Calculated properties

amorphous SiO2 with 4.1 OH per nm², reaction BuNH2 → C4H10N* + H* (by N-H scission, opening one of the surface's Si-O bonds; BuNH2 = butylamine), 1.45 nm² cell, gas at 10 Pa / transition-state theory on optB88-vdW//r2SCAN+rVV10 (remark: r2SCAN+rVV10 missed its lab check on sticking probabilities; one patch of a glass that a learned potential made; the slab has a lower form; with estimated vibrations) / log k (base 10, k in s⁻¹) for the surface reaction from the adsorbed state at 250 °C -3.2